Computed values

Formula & Space group & System & Method & Calculated electronic band gap [eV] \\
\hline
MgSe$_4$Zn$_3$ & P3m1, No. 156 & on the lattice of MgZn3S4 & HSE06@PBE & 3.24 \\
Ge$_2$H$_6$O$_2$Se & Cmcm, No. 63 & on the lattice of Ge2H6O2S & r²SCAN+D3(BJ) & 2.95 \\
Ba2ScBiSn2O9 & Cmmm & - & LDA & 2.20 \\
BeSSe$_2$Zn$_2$ & Imm2, No. 44 & - & PBEsol & 2.00 \\
B$_2$Nb$_3$Sn$_2$Ti & P3m1, No. 156 & on the lattice of Nb3TiC2Sn2 & HISS & 0.00 \\
Hf$_4$Ru$_5$Zn & P4/mmm, No. 123 & at 15 GPa & HSE03+SOC & 0.00 \\
AlCd$_3$In$_2$ & Cmmm, No. 65 & -3.6% biaxial strain in the (001) plane, other dimensions held & r2SCAN & 0.00 \\
C$_{12}$H$_8$O$_2$S & C2/c, No. 15 & at 1.5 GPa & B3PW91 & 4.05 \\